DFT results

According to MACE-MPA-0 (machine-learned potential), Ta4GeP3 in No. 5 has a polycrystalline shear modulus in the Voigt-Reuss-Hill approximation of 109.2 GPa, an E_Hill of 273.6 GPa, a frequency of the highest optical mode at Γ in the computed cell of 319.1 cm^-1, an isotropic Poisson ratio (VRH) of 0.253, a longitudinal sound velocity vl (polycrystalline) of 5.364 km/s and a transverse wave speed cT in a polycrystalline solid of 3.085 km/s.

According to PET-MAD-S 1.6+D3(BJ) (machine-learned potential), Ga8P4As3Sb in No. 156 has a polycrystalline shear modulus in the Voigt-Reuss-Hill approximation of 42.81 GPa, an E_Hill of 106.9 GPa, a C11 of 131.2 GPa, a C12 of 46.80 GPa, a C13 of 30.36 GPa and a C33 of 161.3 GPa.

According to PET-OMAD-S (machine-learned potential), Y2PtCd in No. 225 has a polycrystalline shear modulus in the Voigt-Reuss-Hill approximation of 33.86 GPa, an E_Hill of 90.23 GPa, a C11 of 124.5 GPa, a C12 of 72.30 GPa, a C44 of 40.29 GPa and an isotropic Poisson ratio (VRH) of 0.332.

At the PET-OMat-S (machine-learned potential) level, In2S2Se in I41md shows a polycrystalline shear modulus in the Voigt-Reuss-Hill approximation of 3.83 GPa, an E_Hill of 10.70 GPa, a C11 of 29.01 GPa, a C12 of 16.29 GPa, a C13 of 9.18 GPa and a C33 of 30.38 GPa.

At the PET-MAD-S 1.6 (machine-learned potential) level, GaAl2PAs2 in No. 119 shows a polycrystalline shear modulus in the Voigt-Reuss-Hill approximation of 42.13 GPa, an E_Hill of 105.2 GPa, a C11 of 134.2 GPa, a C12 of 24.09 GPa, a C13 of 50.73 GPa and a C33 of 107.1 GPa.

At the MACE-MPA-0 (machine-learned potential) level, TaFeRh2 in No. 123 shows a polycrystalline shear modulus in the Voigt-Reuss-Hill approximation of 113.3 GPa, an E_Hill of 293.8 GPa, a C11 of 324.8 GPa, a C12 of 173.9 GPa, a C13 of 197.7 GPa and a C33 of 405.5 GPa.

According to PET-MAD-S 1.6+D3(BJ) (machine-learned potential), SrTiF6 in No. 166 has a polycrystalline shear modulus in the Voigt-Reuss-Hill approximation of 25.45 GPa, an E_Hill of 67.94 GPa, a C11 of 106.5 GPa, a C12 of 64.71 GPa, a C13 of 33.77 GPa and a C33 of 139.2 GPa.

At the PET-OMat-S (machine-learned potential) level, V2In in No. 139 shows a polycrystalline shear modulus in the Voigt-Reuss-Hill approximation of 78.65 GPa, an E_Hill of 195.4 GPa, a C11 of 213.8 GPa, a C12 of 109.7 GPa, a C13 of 73.50 GPa and a C33 of 202.5 GPa.

At the SevenNet-l3i5 (machine-learned potential) level, K2SrPb2Se4 in No. 12 shows a polycrystalline shear modulus in the Voigt-Reuss-Hill approximation of 4.61 GPa, an E_Hill of 12.65 GPa, an isotropic Poisson ratio (VRH) of 0.373, a longitudinal sound velocity vl (polycrystalline) of 2.199 km/s, a transverse wave speed cT in a polycrystalline solid of 0.990 km/s and a θD from elastic constants of 101.5 K.

According to MACE-MPA-0 (machine-learned potential), ZnSiO3 in No. 2 has a polycrystalline shear modulus in the Voigt-Reuss-Hill approximation of 28.58 GPa, an E_Hill of 75.42 GPa, an isotropic Poisson ratio (VRH) of 0.320, a longitudinal sound velocity vl (polycrystalline) of 5.466 km/s, a transverse wave speed cT in a polycrystalline solid of 2.815 km/s and a θD from elastic constants of 398.8 K.

According to MACE-MPA-0 (machine-learned potential), V2CSi in Pmn21 has a polycrystalline shear modulus in the Voigt-Reuss-Hill approximation of 73.24 GPa, an E_Hill of 192.5 GPa, an isotropic Poisson ratio (VRH) of 0.314, a longitudinal sound velocity vl (polycrystalline) of 7.299 km/s, a transverse wave speed cT in a polycrystalline solid of 3.802 km/s and a θD from elastic constants of 559.0 K.

According to MACE-MPA-0 (machine-learned potential), YCuOS in No. 166 has a polycrystalline shear modulus in the Voigt-Reuss-Hill approximation of 41.52 GPa, an E_Hill of 108.0 GPa, a C11 of 158.1 GPa, a C12 of 74.25 GPa, a C13 of 48.64 GPa and a C33 of 155.1 GPa.